{"formula": "CsRbIn₂Pb₂", "sg": "P4mm", "xc": "r²SCAN", "elastic tensor component C11 [GPa]": 34.2, "elastic tensor component C12 [GPa]": 14.9, "elastic tensor component C13 [GPa]": 7.9, "elastic tensor component C33 [GPa]": 18.3, "elastic tensor component C44 [GPa]": 5.1, "elastic tensor component C66 [GPa]": 16.3}
{"formula": "NaAuS₄O₁₄", "sg": "P2₁/c", "xc": "r²SCAN", "elastic tensor component C11 [GPa]": 27.0, "elastic tensor component C12 [GPa]": 9.7, "elastic tensor component C13 [GPa]": 15.8, "elastic tensor component C22 [GPa]": 48.3, "elastic tensor component C23 [GPa]": 9.2, "elastic tensor component C33 [GPa]": 24.3}
{"formula": "RbUO₃Cl", "sg": "P2₁/m", "xc": "r²SCAN", "elastic tensor component C44 [GPa]": 14.5, "elastic tensor component C55 [GPa]": 7.7, "elastic tensor component C66 [GPa]": 21.6, "elastic tensor component C15 [GPa]": -1.4, "elastic tensor component C25 [GPa]": 3.9, "elastic tensor component C35 [GPa]": 1.5}
{"formula": "Sc(NO₃)₃", "sg": "P2₁/c", "xc": "r2SCAN+rVV10", "elastic tensor component C46 [GPa]": -3.0}
{"formula": "Sr3In2Ga4", "sg": "C2/m", "xc": "r²SCAN", "elastic tensor component C44 [GPa]": 33.9, "elastic tensor component C55 [GPa]": 32.6, "elastic tensor component C66 [GPa]": 30.3, "elastic tensor component C15 [GPa]": -8.6, "elastic tensor component C25 [GPa]": -5.1, "elastic tensor component C35 [GPa]": -12.8}
{"formula": "Zr₂MoPd", "sg": "P4/mmm", "xc": "r²SCAN", "elastic tensor component C11 [GPa]": 246, "elastic tensor component C12 [GPa]": 116, "elastic tensor component C13 [GPa]": 101, "elastic tensor component C33 [GPa]": 230, "elastic tensor component C44 [GPa]": 34.6, "elastic tensor component C66 [GPa]": 36.6}
{"formula": "NiScGaO₄", "sg": "Imma", "xc": "r2SCAN+U", "elastic tensor component C11 [GPa]": 309, "elastic tensor component C12 [GPa]": 121, "elastic tensor component C13 [GPa]": 152, "elastic tensor component C22 [GPa]": 339, "elastic tensor component C23 [GPa]": 142, "elastic tensor component C33 [GPa]": 271}
{"formula": "PrRuSi₂", "sg": "P2₁/m", "xc": "r²SCAN", "elastic tensor component C46 [GPa]": -3.5}
{"formula": "PbNiCo₃O₈", "sg": "C2/m", "xc": "r2SCAN+U", "elastic tensor component C11 [GPa]": 287, "elastic tensor component C12 [GPa]": 85.8, "elastic tensor component C13 [GPa]": 62.7, "elastic tensor component C22 [GPa]": 289, "elastic tensor component C23 [GPa]": 63.0, "elastic tensor component C33 [GPa]": 179}
{"formula": "Sc₅Sb₂", "sg": "Cmcm", "xc": "r²SCAN", "elastic tensor component C44 [GPa]": 42.6, "elastic tensor component C55 [GPa]": 63.0, "elastic tensor component C66 [GPa]": 42.6}
{"formula": "C₁₀H₁₂F₂O₂S", "sg": "P2₁", "xc": "r2SCAN+rVV10", "elastic tensor component C44 [GPa]": 10.1, "elastic tensor component C55 [GPa]": 6.9, "elastic tensor component C66 [GPa]": 7.1, "elastic tensor component C15 [GPa]": 2.7, "elastic tensor component C25 [GPa]": -0.7, "elastic tensor component C35 [GPa]": 6.0}
{"formula": "La₄Sb₂AsN₂", "sg": "C2/m", "xc": "r2SCAN+rVV10", "elastic tensor component C44 [GPa]": 34.0, "elastic tensor component C55 [GPa]": 13.9, "elastic tensor component C66 [GPa]": 34.7, "elastic tensor component C15 [GPa]": 6.6, "elastic tensor component C25 [GPa]": -0.3, "elastic tensor component C35 [GPa]": 3.3}
{"formula": "Bi₃Zn₂Ta₃O₁₄", "sg": "R3̄m", "xc": "r²SCAN", "elastic tensor component C11 [GPa]": 298, "elastic tensor component C12 [GPa]": 117, "elastic tensor component C13 [GPa]": 118, "elastic tensor component C33 [GPa]": 241, "elastic tensor component C44 [GPa]": 76.0, "elastic tensor component C14 [GPa]": -6.2}
{"formula": "La₃Ge₃Cl₂", "sg": "C2/m", "xc": "r2SCAN+rVV10", "elastic tensor component C46 [GPa]": -3.4}
{"formula": "C₃H₃F₃LiNO₃S", "sg": "P2₁/c", "xc": "r2SCAN+rVV10", "elastic tensor component C11 [GPa]": 22.7, "elastic tensor component C12 [GPa]": 9.5, "elastic tensor component C13 [GPa]": 11.0, "elastic tensor component C22 [GPa]": 18.2, "elastic tensor component C23 [GPa]": 6.1, "elastic tensor component C33 [GPa]": 23.6}
{"formula": "Cu₂Mn₃O₈", "sg": "C2/m", "xc": "r2SCAN+U", "elastic tensor component C11 [GPa]": 267, "elastic tensor component C12 [GPa]": 99.6, "elastic tensor component C13 [GPa]": 120, "elastic tensor component C22 [GPa]": 370, "elastic tensor component C23 [GPa]": 87.6, "elastic tensor component C33 [GPa]": 223}
{"formula": "SrPdSn₂Ge", "sg": "I4mm", "xc": "r²SCAN", "elastic tensor component C11 [GPa]": 97.5, "elastic tensor component C12 [GPa]": 49.1, "elastic tensor component C13 [GPa]": 54.5, "elastic tensor component C33 [GPa]": 106, "elastic tensor component C44 [GPa]": 31.1, "elastic tensor component C66 [GPa]": 27.6}
{"formula": "Pb₃P₄O₁₃", "sg": "P1̄", "xc": "r²SCAN", "elastic tensor component C11 [GPa]": 101, "elastic tensor component C12 [GPa]": 37.8, "elastic tensor component C13 [GPa]": 41.9, "elastic tensor component C22 [GPa]": 87.3, "elastic tensor component C23 [GPa]": 43.1, "elastic tensor component C33 [GPa]": 103}
{"formula": "AlAsO3", "sg": "R-3", "xc": "r2SCAN+rVV10", "elastic tensor component C11 [GPa]": 278, "elastic tensor component C12 [GPa]": 66.7, "elastic tensor component C13 [GPa]": 12.0, "elastic tensor component C33 [GPa]": 30.4, "elastic tensor component C44 [GPa]": 9.2, "elastic tensor component C14 [GPa]": 1.5}
{"formula": "YNiSi₃", "sg": "Cmmm", "xc": "r²SCAN", "elastic tensor component C11 [GPa]": 251, "elastic tensor component C12 [GPa]": 74.0, "elastic tensor component C13 [GPa]": 51.0, "elastic tensor component C22 [GPa]": 319, "elastic tensor component C23 [GPa]": 64.2, "elastic tensor component C33 [GPa]": 223}
{"formula": "K₃Na₂LiTeO₆", "sg": "Cc", "xc": "r²SCAN", "elastic tensor component C46 [GPa]": -1.1}
{"formula": "YIrGe2", "sg": "Immm", "xc": "r²SCAN", "elastic tensor component C44 [GPa]": 70.8, "elastic tensor component C55 [GPa]": 38.3, "elastic tensor component C66 [GPa]": 61.8}
{"formula": "ScAu₃", "sg": "Pmmn", "xc": "r²SCAN", "elastic tensor component C11 [GPa]": 208, "elastic tensor component C12 [GPa]": 100, "elastic tensor component C13 [GPa]": 95.9, "elastic tensor component C22 [GPa]": 160, "elastic tensor component C23 [GPa]": 120, "elastic tensor component C33 [GPa]": 225}
{"formula": "BaPdO2", "sg": "Cmcm", "xc": "r²SCAN", "elastic tensor component C44 [GPa]": 34.5, "elastic tensor component C55 [GPa]": 20.0, "elastic tensor component C66 [GPa]": 16.8}
{"formula": "AgCoF4", "sg": "Cmmm", "xc": "r2SCAN+U", "remark": "elastically unstable", "elastic tensor component C44 [GPa]": 20.3, "elastic tensor component C55 [GPa]": 2.1, "elastic tensor component C66 [GPa]": -1.1}
{"formula": "Zr₅Si₂Bi", "sg": "I4/mcm", "xc": "r²SCAN", "elastic tensor component C11 [GPa]": 248, "elastic tensor component C12 [GPa]": 60.9, "elastic tensor component C13 [GPa]": 80.6, "elastic tensor component C33 [GPa]": 165, "elastic tensor component C44 [GPa]": 69.7, "elastic tensor component C66 [GPa]": 76.8}
{"formula": "Y₂BiGaS₆", "sg": "P2₁/m", "xc": "r2SCAN+rVV10", "elastic tensor component C44 [GPa]": 28.8, "elastic tensor component C55 [GPa]": 11.5, "elastic tensor component C66 [GPa]": 11.0, "elastic tensor component C15 [GPa]": 3.0, "elastic tensor component C25 [GPa]": -1.9, "elastic tensor component C35 [GPa]": -3.2}
{"formula": "InGeNbO₆", "sg": "P4₂nm", "xc": "r²SCAN", "elastic tensor component C11 [GPa]": 283, "elastic tensor component C12 [GPa]": 181, "elastic tensor component C13 [GPa]": 154, "elastic tensor component C33 [GPa]": 452, "elastic tensor component C44 [GPa]": 85.2, "elastic tensor component C66 [GPa]": 209}
{"formula": "Zr₂CoNi", "sg": "Amm2", "xc": "r²SCAN", "elastic tensor component C11 [GPa]": 189, "elastic tensor component C12 [GPa]": 101, "elastic tensor component C13 [GPa]": 132, "elastic tensor component C22 [GPa]": 177, "elastic tensor component C23 [GPa]": 109, "elastic tensor component C33 [GPa]": 199}
{"formula": "MnW(PO4)2", "sg": "P21/m", "xc": "r2SCAN+U", "elastic tensor component C46 [GPa]": 6.1}
{"formula": "LaY₃Co₈P₈", "sg": "P4/mmm", "xc": "r²SCAN", "elastic tensor component C11 [GPa]": 302, "elastic tensor component C12 [GPa]": 63.4, "elastic tensor component C13 [GPa]": 95.3, "elastic tensor component C33 [GPa]": 189, "elastic tensor component C44 [GPa]": 108, "elastic tensor component C66 [GPa]": 100}
{"formula": "Sc₄SbS₂", "sg": "Cmcm", "xc": "r²SCAN", "elastic tensor component C11 [GPa]": 161, "elastic tensor component C12 [GPa]": 64.9, "elastic tensor component C13 [GPa]": 54.1, "elastic tensor component C22 [GPa]": 125, "elastic tensor component C23 [GPa]": 75.5, "elastic tensor component C33 [GPa]": 149}